First-principles data

compound	system	theory	remark	result
B at a subsurface interstitial site of the Al/Co-terminated CoAl(110) surface	1.5 B atoms/nm², most stable site 2.15 to 4.3 Å deep	rev-vdW-DF2	a whole plane shifted sideways, so it may depend on the slab's size	height of the boron atom over the uppermost atoms of the pristine surface -3.04 Å; nearest-neighbor B–Co distance 1.92 Å; nearest-neighbor B–Al distance 1.97 Å; Bader effective charge of B -1.08 e
bare Si(001)-2×1	band of the Si-Sn stretch of SnH3 bonded to Si (mixed with the motion of the slab's own bonds; one mode per cell) at the reacting site after the step SnH4(g) → SnH3* + H* (at the two atoms of one dimer (bare Si and bare Si)), 2.4 nm² cell	GGA-PBEsol	not checked against measurements; the product may have lower forms; less sure, as it couples to atoms that were held	absolute IR intensity A per cell (E-field perpendicular to the surface) 0.4 km/mol